Computed values

## Co3Si (space group Cmcm), (001) surface, 10.9 Å film
DFT-r2SCAN results
work function: 4.84 eV

## Rb3BAs2 (space group C2/c, monoclinic)
DFT-PBEsol results
calculated direct gap E_g,dir: 1.727 eV

## ordered PbS0.25Se0.5Te0.25 (space group C2/m, monoclinic), (001) surface plane, 21.3 Å slab
HSE06@PBE results
electron affinity: 4.31 eV

## Hf2NbAg (space group P4/mmm, tetragonal), neutral vacant Nb site, cell size N_atoms = 32
DFT-r2SCAN results
density of electronic states g(E) within roughly 0.4 eV on either side of the Fermi level: 0.989 states/eV per atom

## ordered In0.375Ga0.25Al0.375N (space group Cmm2, orthorhombic), Ga-site Zn (site 2 of 2), 1/4 substitution
DFT-PBEsol results
remark: doubtful
M_tot per cell: 0.330 μ_B
largest local magnetic moment (spin contribution): 0.084 μ_B

## ordered PbS0.5Se0.5 (space group I41/amd, tetragonal), (101) surface plane, 10.7 Å slab
DFT (LDA) results
electron affinity: 3.78 eV

## TaNb2Mo13 (space group P4/mmm)
MACE-MPA-0 (machine-learned potential) results
shear modulus (VRH average): 106.2 GPa
E_VRH: 285.2 GPa
maximum zone-centre vibrational frequency of the computational cell: 250.1 1/cm
energy relative to the composition-weighted average of Nb3Mo13 and Ta3Mo13 in their Pm-3m forms: 0.254 meV atom⁻¹
Poisson's ratio (Voigt–Reuss–Hill average): 0.343
polycrystalline longitudinal elastic wave velocity v_l: 6.544 km s⁻¹

## MgScGa (space group Pnma), (001) surface, 12.4 Å film
DFT-r2SCAN results
density of electronic states g(E) within roughly 0.2 eV on either side of the Fermi level: 0.797 states/eV per atom

## Ga2Al2B2AsP5 (space group C2, monoclinic)
TPSSh results
remark: doubtful: it includes the strain energy of another functional's geometry
energy relative to the composition-weighted average of GaAlBP3 and GaAlBAs3 in their Imm2 forms: 12.07 meV atom⁻¹

## BaSiO3 (space group P212121, orthorhombic), (001) surface plane, 6.2 Å slab
PBEsol+D3 results
VBM depth below vacuum: 4.64 eV

## BiSbTe3 (space group P21/m), sheet, 1 layer
r2SCAN+D3(BJ) results
nearest-neighbor distance averaged over all atoms: 3.014 Å
thickness t measured between outermost atomic centres: 7.480 Å
lattice parameter a: 4.313 Å
cell parameter along the b axis: 7.490 Å

## zinc-blende ZnS (space group F-43m), Se substituting for Zn, 1 in 27
HLE16 results
calculated maximum bandgap in the neighbourhood of the Fermi energy: 1.580 eV
calculated ε(lowest unoccupied) − ε(highest occupied): 1.580 eV
experimental value: undoped ZnS (sphalerite, F-43m): band gap 3.6 eV